Computed values

## MoRu3Al2 (P4/mmm, #123), Zn_{Al} center, 1 in every 8 substituted
HSE06 results
substitution energy E_sub: 1.84 eV

## Al4PAs3(11-20) surface (P3m1, #156), 6.0 Å thick
WC results
remark: doubtful: it includes the strain energy of another functional's geometry
surface energy: 0.81 J/m^2

## CdZn2STe2 (I-4m2), (100) surface, 8.4 Å film
HISS results
calculated bandgap: 2.40 eV

## InGa3Se4, freestanding sheet
r2SCAN results
cell length a: 3.831 Å
cell length b: 6.649 Å
thickness between the outermost atoms: 5.035 Å

## RhAuIn4(101) surface (P4/mmm, #123), 3.7 Å thick
HSE06 results
remark: doubtful: it includes the strain energy of another functional's geometry
surface energy: 0.72 J/m^2

## EuCl2 (Pnma)
HSE06 results
magnetic moment: 2.33 μ_B/atom

## Na2Ga2SSe3 (C2)
PBEsol results
cell length a: 11.23 Å
cell length b: 6.610 Å
unit cell dimension c: 6.535 Å

## Mo2CoNiSi2 (R3m, #160)
LDA results
electronic DOS in a window of about ±0.2 eV centered on the Fermi energy: 1.009 states/eV per atom

## HfTi5In6(001) surface (Immm, #71), 12.6 Å thick
HSE06 results
electronic DOS in a window of about ±0.2 eV centered on the Fermi energy: 0.692 states/eV per atom

## YAlSi (I4_1md, #109)
r2SCAN results
electronic DOS in a window of about ±0.4 eV centered on the Fermi energy: 0.197 states/eV per atom

## Cu2Sb3(10-11) surface (R-3c, #167), 5.6 Å thick
PBEsol results
average nearest-neighbor distance: 2.545 Å
film thickness measured between the outermost atomic centers: 4.065 Å
shortest interatomic distance: 2.451 Å

## Th2N2S (P-3m1), (11-20) surface, 15.9 Å film
PBEsol results
surface energy: 1.33 J/m^2

## HfZrMnSi2 (C2/m, #12)
PBEsol results
θ_D from elastic constants: 457.6 K

## Ti3PtSi4 (Pm), neutral Pt vacancy, 32-atom cell, from the pure elements
HSE06 results
remark: doubtful: it includes the strain energy of another functional's geometry
formation energy E_f: 1.79 eV

## TiHf2TaSe8 (P2/m), Sb substituting for Se (site 2 of 4), 1 in 16
HISS results
electronic DOS in a window of about ±0.4 eV centered on the Fermi energy: 0.214 states/eV per atom

## BeZnTe2(11-20) surface (P3m1, #156), 10.3 Å thick
PBEsol results
surface energy: 0.32 J/m^2

## Co2Ag2Cu(001) surface (C2/m, #12), 11.0 Å thick
HSE12s results
remark: doubtful: it includes the strain energy of another functional's geometry
surface energy: 0.99 J/m^2

## W2GeSi3 (P21/m), As substituting for Ge, 1 in 4
PBEsol results
substitution energy E_sub: 0.51 eV

## InBi3SSeTe4 (Cm, #8)
rVV10 results
remark: doubtful
m_h* (harmonic average over directions): 0.335 m0

## SrMg11Pt (P-1, #2), neutral Sr_{Mg} center (next to 8 Mg and 2 Pt), 26-atom host supercell, chemical potentials taken from the elemental phases
r2SCAN results
formation energy E_f: 1.47 eV

## WMo2S3Te3 (Cm, #8)
r2SCAN+D3(BJ) results
average interlayer spacing: 6.573 Å

## AuCuSn2 (P1, #1)
r2SCAN results
electronic DOS in a window of about ±0.4 eV centered on the Fermi energy: 0.353 states/eV per atom

## SrCa2Au3 (P4/mmm, #123)
PET-MAD-S 1.6 (machine-learned potential) results
mean atomic volume: 24.9 Å^3/atom

## Cd4ZnS4Te (Cm, #8), neutral V_{S} center (site 4 of 4), 30-atom simulation cell
HISS results
calculated E_LUMO − E_HOMO: 0.738 eV

## Fe2Rh6B (Fm-3m), (111) surface, 8.9 Å film
r2SCAN results
surface energy: 2.16 J/m^2

## La3IrNi2Zn3 (P-62m)
r2SCAN results
ΔE_f: -0.43 eV/atom

## CaMg2Cu2, slab model of the (010) surface, ≈9-Å-thick layer, indices in the ordered crystal's lattice basis
LDA results
E_vac − E_F: 3.43 eV

## Na2LiRhCl6 (R3, #146), neutral Rh_{i} center, 30-atom host supercell, chemical potentials taken from the elemental phases
BEEF-vdW results
remark: doubtful: it includes the strain energy of another functional's geometry
formation energy E_f: 2.42 eV

## GaAl3N3As(11-20) surface (P3m1, #156), 8.2 Å thick
HSE06 results
remark: doubtful: it includes the strain energy of another functional's geometry
surface energy: 0.56 J/m^2

## Sc3Au2AlZn3 (Cm, #8)
r2SCAN results
electronic DOS in a window of about ±0.4 eV centered on the Fermi energy: 0.523 states/eV per atom

## InAl5 (P4/mmm, #123), neutral In_{Al} center (site 3 of 3), 54-atom simulation cell
HSE06 results
remark: doubtful
electronic DOS in a window of about ±0.4 eV centered on the Fermi energy: 0.341 states/eV per atom

## C15 LaFe2 (Fd-3m, #227), neutral V_{Fe} center, 24-atom simulation cell
r2SCAN results
mean outward relaxation of the nearest neighbours around the defect: 0.240 Å
maximum host-atom displacement: 0.241 Å